Computed values

Task: estimate the PBEsol on r²SCAN geometries result for Al_Ru at the (0001) I2 stacking fault in elemental ruthenium [No. 194] (remark: not checked against measurements; the reference site may not be converged).
Answer: E_seg at the site nearest the fault plane, negative for binding -0.413 eV

Task: estimate the PBEsol on r²SCAN geometries result for substitutional Cu on the Pt site at the (111) intrinsic stacking fault in platinum [No. 225] (remark: not checked against measurements).
Answer: E_seg at the site nearest the fault plane, negative for binding 0.033 eV and segregation energy at the lowest-energy site near the fault (negative = bound) -0.022 eV

Task: estimate the BEEF-vdW on rescaled rev-vdW-DF2 geometries result for Hf_Co in CoSi2(111) (Si-terminated, site depth 0.7 Å) (remark: the same calculation in rev-vdW-DF2 missed its lab check on pure metals; the thin clean slab is slightly more stable with its upper planes slid; reference state: a host atom moved far off its site).
Answer: energy of segregation from the corresponding site 3.8 Å deep to this site (negative if favorable) -0.96 eV

Q: What does RPBE on rescaled rev-vdW-DF2 geometries give for O substituting for one Al atom in the top layer of Al/Ir-terminated IrAl(110) (O relaxes off the site) (remark: the same calculation in rev-vdW-DF2 missed its lab check on pure metals; reference state: a whole plane shifted sideways, so it may depend on the slab's size)?
A: The energy of segregation from the corresponding site 4.4 Å deep to this site (negative if favorable) is -2.44 eV.

Task: estimate the r²SCAN result for substitutional Bi on the Ir site at the (111) intrinsic stacking fault in iridium [No. 225] (remark: not checked against measurements).
Answer: E_seg at the site nearest the fault plane, negative for binding -0.333 eV

Task: estimate the RPBE on r²SCAN geometries result for Re_Ti at the (0001) I2 stacking fault in titanium [No. 194] (remark: not checked against measurements; a lower structure may be missing).
Answer: E_seg at the site nearest the fault plane, negative for binding -0.129 eV

Q: What does r²SCAN (VASP) give for arsenic occupying the carbon site at a fault with the (4,1) stacking sequence on the (0001) plane of carborundum [No. 186] (4H polytype, Zhdanov numbers counted towards the Si face, charge +1) (remark: not checked against measurements; uncertain by about 0.005 eV from the potential step across the fault)?
A: The segregation energy (on the site nearest the fault plane, negative if bound, from the bulk's hexagonal site, from the side of the polar fault on which the guest's energy is lower) is 0.109 eV and the segregation energy (on the lowest site near the fault, negative if bound, from the bulk's hexagonal site, from the side of the polar fault on which the guest's energy is lower) is 0.005 eV.

Task: estimate the r²SCAN (VASP) result for In on Al's site at the intrinsic stacking fault on (111) in AlP [F-43m] (charge 0) (remark: not checked against measurements).
Answer: E_seg at the site nearest the fault plane, negative for binding -0.017 eV and segregation energy at the lowest-energy site near the fault (negative = bound) -0.019 eV

Q: What does r²SCAN give for H interstitial at the (111) coherent twin boundary in elemental rhodium [No. 225] (remark: not checked against measurements)?
A: The defect–fault interaction energy at the energetically preferred fault site, negative if attractive is 0.005 eV.

Q: What does HSE06 on r²SCAN geometries give for substitutional B solute on the C site at a coherent (111) twin boundary in carbon [No. 227] (charge 0, with its carrier, as in a heavily doped crystal) (remark: not checked against measurements)?
A: The E_seg at the site nearest the fault plane, negative for binding is -0.123 eV.

Q: What does r²SCAN (VASP) give for Se on P's site at the intrinsic stacking fault on (111) in GaP [F-43m] (charge +1) (remark: not checked against measurements; uncertain by about 0.005 eV from the potential step across the fault)?
A: The dopant segregation energy at the site closest to the fault plane, taken from the side of the polar fault with the lower dopant energy, negative values meaning segregation is favored is -0.025 eV.

Q: What does PBEsol on r²SCAN geometries give for Pd_Re at the (0001) I2 stacking fault in rhenium [No. 194] (remark: not checked against measurements)?
A: The E_seg at the site nearest the fault plane, negative for binding is 0.189 eV and the segregation energy at the lowest-energy site near the fault (negative = bound) is 0.008 eV.